DFT results

Calculations on an O atom (neighbours Ga at 1.89 Å (which has 4 O), In at 2.20 Å (5 O), In at 2.23 Å (6 O), In at 2.35 Å (5 O)) in amorphous In-Ga-Zn oxide (In:Ga:Zn = 2:1:2) (defect-free, quenched sample 5, 1 eV broadening, energy scale calibrated to ZnO's measured peak) with r²SCAN with a full core hole (remark: such values missed their lab check; a learned potential made the glass) yield an onset of the O K-edge absorption (where the cross-section reaches 0.25 Mb) of 531.51 eV, a centroid of the O K-edge absorption (over 528 to 548 eV) of 538.82 eV, a peak energy of the O K-edge absorption (1st of 3 peaks) of 533.3 eV, a peak energy of the O K-edge absorption (2nd of 3 peaks) of 539.8 eV and a peak energy of the O K-edge absorption (3rd of 3 peaks) of 544.6 eV.
Calculations on an O atom (neighbours Ga at 1.83 Å (which has 5 O), In at 2.12 Å (6 O), In at 2.13 Å (5 O)) in reduced-density amorphous InGaZnO$_{4}$ (ρ = 5.53 g cm⁻³) (quenched sample no. 6, free of defects, convolved with a 1 eV broadening function, energies calibrated on the observed peak of ZnO) with r²SCAN with half a core hole (remark: such values missed their lab check; a learned potential made the glass) yield an onset of the O K-edge absorption (where the cross-section reaches 0.25 Mb) of 531.89 eV, a centroid of the O K-edge absorption (over 528 to 548 eV) of 538.82 eV, a peak energy of the O K-edge absorption (1st of 3 peaks) of 534.9 eV, a peak energy of the O K-edge absorption (2nd of 3 peaks) of 538.4 eV and a peak energy of the O K-edge absorption (3rd of 3 peaks) of 540.4 eV.
With LAK with a full core hole on r²SCAN geometries, we obtain for an O atom (neighbours In at 2.13 Å (which has 5 O), In at 2.21 Å (5 O), In at 2.22 Å (6 O), In at 2.23 Å (6 O)) in amorphous In-Zn oxide (In:Zn = 5:1) (defect-free, quenched sample 7, 1 eV broadening, energy scale calibrated to ZnO's measured peak) (remark: such values missed their lab check; a learned potential made the glass) an onset of the O K-edge absorption (where the cross-section reaches 0.25 Mb) of 531.50 eV, a centroid of the O K-edge absorption (over 528 to 548 eV) of 538.35 eV, a peak energy of the O K-edge absorption (1st of 3 peaks) of 533.2 eV, a peak energy of the O K-edge absorption (2nd of 3 peaks) of 539.1 eV and a peak energy of the O K-edge absorption (3rd of 3 peaks) of 543.9 eV.
With r²SCAN with a full core hole, we obtain for an O atom (neighbours Ga at 1.87 Å (which has 4 O), Zn at 1.99 Å (4 O), Zn at 2.04 Å (4 O), Zn at 2.08 Å (4 O)) in amorphous Ga-Zn mixed oxide with a molar Ga-to-Zn ratio of 1:1 (quenched sample no. 8, free of defects, convolved with a 1 eV broadening function, energies calibrated on the observed peak of ZnO) (remark: such values missed their lab check; a learned potential made the glass) an onset of the O K-edge absorption (where the cross-section reaches 0.25 Mb) of 532.68 eV, a centroid of the O K-edge absorption (over 528 to 548 eV) of 538.58 eV, a peak energy of the O K-edge absorption (1st of 2 peaks) of 534.6 eV and a peak energy of the O K-edge absorption (2nd of 2 peaks) of 539.2 eV.
Calculations on an O atom (neighbours Ga at 1.87 Å (which has 4 O), Ga at 1.91 Å (3 O), Ga at 1.95 Å (5 O); 3.55 Å from the defect) at an O vacancy (charge 0; the missing O was bonded to 4 Ga; nearest metals Ga at 2.0 Å, Ga at 2.1 Å, Ga at 2.3 Å, Ga at 2.3 Å and Ga at 3.1 Å) in amorphous Ga2O3 (1 eV broadening, energy scale calibrated to ZnO's measured peak) with r²SCAN with a full core hole (remark: such values missed their lab check; a learned potential made the glass) yield an onset of the O K-edge absorption (where the cross-section reaches 0.25 Mb) of 531.99 eV, a centroid of the O K-edge absorption (over 528 to 548 eV) of 538.79 eV, a peak energy of the O K-edge absorption (1st of 2 peaks) of 535.5 eV and a peak energy of the O K-edge absorption (2nd of 2 peaks) of 539.7 eV.
Calculations on an O atom (neighbours Ga at 1.83 Å (which has 4 O), Ga at 1.87 Å (4 O), Ga at 1.89 Å (5 O)) in amorphous Ga-Zn mixed oxide with a molar Ga-to-Zn ratio of 5:1 (quenched sample no. 8, free of defects, convolved with a 1 eV broadening function, energies calibrated on the observed peak of ZnO) with r²SCAN with a full core hole (remark: such values missed their lab check; a learned potential made the glass) yield an onset of the O K-edge absorption (where the cross-section reaches 0.25 Mb) of 533.51 eV, a centroid of the O K-edge absorption (over 528 to 548 eV) of 538.86 eV, a peak energy of the O K-edge absorption (1st of 2 peaks) of 535.7 eV and a peak energy of the O K-edge absorption (2nd of 2 peaks) of 545.9 eV.
Calculations on an O atom (neighbours Ga at 1.97 Å (which has 6 O), In at 2.10 Å (5 O), In at 2.19 Å (6 O), In at 2.29 Å (6 O)) in amorphous In-Ga mixed oxide with a molar In-to-Ga ratio of 3:1 (quenched sample no. 7, free of defects, convolved with a 1 eV broadening function, energies calibrated on the observed peak of ZnO) with r²SCAN with a full core hole (remark: such values missed their lab check; a learned potential made the glass) yield an onset of the O K-edge absorption (where the cross-section reaches 0.25 Mb) of 532.07 eV, a centroid of the O K-edge absorption (over 528 to 548 eV) of 538.55 eV, a peak energy of the O K-edge absorption (1st of 2 peaks) of 534.1 eV and a peak energy of the O K-edge absorption (2nd of 2 peaks) of 539.0 eV.
Calculations on an O atom (neighbours Ga at 1.97 Å (which has 4 O), In at 2.17 Å (5 O), In at 2.22 Å (6 O), In at 2.24 Å (5 O); 2.65 Å from the defect) at an O vacancy (charge 0; the missing O was bonded to 4 In; nearest metals In at 1.8 Å, In at 1.9 Å, In at 2.4 Å, In at 2.5 Å and Ga at 3.5 Å) in amorphous In-Ga mixed oxide with a molar In-to-Ga ratio of 2:1 (broadening of 1 eV, energy axis shifted so the ZnO peak matches experiment) with r²SCAN with a full core hole (remark: such values missed their lab check; a learned potential made the glass) yield an onset of the O K-edge absorption (where the cross-section reaches 0.25 Mb) of 532.07 eV, a centroid of the O K-edge absorption (over 528 to 548 eV) of 538.35 eV, a peak energy of the O K-edge absorption (1st of 3 peaks) of 533.5 eV, a peak energy of the O K-edge absorption (2nd of 3 peaks) of 536.4 eV and a peak energy of the O K-edge absorption (3rd of 3 peaks) of 538.9 eV.
Calculations on an O atom (neighbours Zn at 2.01 Å (which has 5 O), Zn at 2.02 Å (4 O), Zn at 2.12 Å (4 O), In at 2.21 Å (5 O)) in amorphous indium gallium zinc oxide with an atomic ratio of In:Ga:Zn = 5:1:6 (quenched sample no. 7, free of defects, convolved with a 1 eV broadening function, energies calibrated on the observed peak of ZnO) with r²SCAN with half a core hole (remark: such values missed their lab check; a learned potential made the glass) yield an onset of the O K-edge absorption (where the cross-section reaches 0.25 Mb) of 531.21 eV, a centroid of the O K-edge absorption (over 528 to 548 eV) of 538.44 eV, a peak energy of the O K-edge absorption (1st of 2 peaks) of 533.7 eV and a peak energy of the O K-edge absorption (2nd of 2 peaks) of 537.8 eV.
With r²SCAN with a full core hole, we obtain for an O atom (neighbours Ga at 1.84 Å (which has 4 O), Ga at 2.00 Å (5 O), Zn at 2.05 Å (4 O), Zn at 2.18 Å (5 O)) in amorphous indium gallium zinc oxide with an atomic ratio of In:Ga:Zn = 3:2:1 (quenched sample no. 7, free of defects, convolved with a 1 eV broadening function, energies calibrated on the observed peak of ZnO) (remark: such values missed their lab check; a learned potential made the glass) an onset of the O K-edge absorption (where the cross-section reaches 0.25 Mb) of 532.50 eV, a centroid of the O K-edge absorption (over 528 to 548 eV) of 538.76 eV, a peak energy of the O K-edge absorption (1st of 2 peaks) of 535.3 eV and a peak energy of the O K-edge absorption (2nd of 2 peaks) of 538.3 eV.
With r²SCAN with half a core hole, we obtain for an O atom (neighbours Zn at 2.13 Å (which has 4 O), In at 2.16 Å (6 O), In at 2.16 Å (5 O), In at 2.24 Å (6 O); 1.73 Å from the defect) at an O vacancy (charge +2; the missing O was bonded to 3 In and 1 Zn; nearest metals Zn at 2.0 Å, In at 2.4 Å, In at 2.5 Å, In at 2.6 Å and In at 3.3 Å) in amorphous In-Zn mixed oxide with a molar In-to-Zn ratio of 2:1 (broadening of 1 eV, energy axis shifted so the ZnO peak matches experiment) (remark: such values missed their lab check; a learned potential made the glass) an onset of the O K-edge absorption (where the cross-section reaches 0.25 Mb) of 531.21 eV, a centroid of the O K-edge absorption (over 528 to 548 eV) of 538.27 eV, a peak energy of the O K-edge absorption (1st of 2 peaks) of 533.9 eV and a peak energy of the O K-edge absorption (2nd of 2 peaks) of 539.3 eV.
With LAK with a full core hole on r²SCAN geometries, we obtain for an O atom (neighbours Zn at 1.89 Å (which has 4 O), Zn at 1.96 Å (4 O), In at 2.11 Å (5 O)) in amorphous In-Zn mixed oxide with a molar In-to-Zn ratio of 1:1 (quenched sample no. 7, free of defects, convolved with a 1 eV broadening function, energies calibrated on the observed peak of ZnO) (remark: such values missed their lab check; a learned potential made the glass) an onset of the O K-edge absorption (where the cross-section reaches 0.25 Mb) of 531.18 eV, a centroid of the O K-edge absorption (over 528 to 548 eV) of 538.37 eV, a peak energy of the O K-edge absorption (1st of 4 peaks) of 533.2 eV, a peak energy of the O K-edge absorption (2nd of 4 peaks) of 537.3 eV, a peak energy of the O K-edge absorption (3rd of 4 peaks) of 543.6 eV and a peak energy of the O K-edge absorption (4th of 4 peaks) of 545.8 eV.